Computed values

crystal	symmetry	case	functional	result
BeHg<sub>3</sub>STe<sub>3</sub>	Pmm2	-	r2SCAN meta-GGA	a 4.276 Å; length of lattice vector b 8.866 Å; c lattice constant 6.156 Å; calculated density 7.297 g/cm³; mean nearest-neighbor separation 2.554 Å
Sr<sub>3</sub>NbFe<sub>2</sub>O<sub>9</sub> (strontium niobium iron oxide)	P-3m1	-	optB86b-vdW	total magnetic moment per atom 0.42 μB per atom
C12H8Br2AuN4	P-1	-	r2SCAN meta-GGA	maximum distance from Br to its first-shell neighbors 3.125 Å
intermetallic Nb<sub>6</sub>GaPt	Pm-3	-	r2SCAN meta-GGA	theoretical band gap 0.00 eV
Hf<sub>4</sub>CN<sub>3</sub>	Cmmm	-	WC	DOS within ~0.2 eV of E<sub>F</sub> 0.268 states/eV per atom
Zn<sub>2</sub>InP<sub>2</sub> (zinc indium phosphide)	I4/mmm	-	DFT-LDA	DOS within ~0.2 eV of E<sub>F</sub> 0.371 states/eV per atom
GaAl<sub>4</sub>BP<sub>6</sub>	P3m1	-	HSE06 hybrid DFT	ΔE<sub>f</sub> -0.50 eV/atom
ordered Zn<sub>0.5</sub>Cd<sub>0.5</sub>P<sub>4</sub>	P-1	lattice parameters set to ZnCdAs<sub>8</sub> values	DFT (PBEsol)	theoretical band gap 0.47 eV